{"compound": "amorphous InGaZnO4 of low density (5.24 g/cm³)", "system": "In atom (neighbours O at 2.10, 2.15, 2.20 and 2.32 Å; nearest metal Zn at 3.15 Å; 2.25 Å from the defect) with the most spin in its sphere at an O vacancy holding one H (charge 0; as H on metal; the missing O was bonded to 1 In, 1 Ga and 1 Zn; nearest metals Zn at 2.1 Å, Ga at 2.2 Å, In at 2.3 Å, Zn at 2.8 Å and In at 3.0 Å)", "method": "LAK on r2SCAN geometries", "remark": "a learned potential made the glass; this form is never the stable one in HSE06", "s-orbital spin population in the atom's PAW sphere [electrons]": 0.218, "p-electron spin moment of the atom within its PAW sphere [electrons]": 0.088, "n_d↑ − n_d↓ in the atom's PAW sphere [electrons]": -0.005}